Computed values

* Sr4CdO5 (I4/m): r²SCAN shear modulus 55 GPa, Young's modulus 139 GPa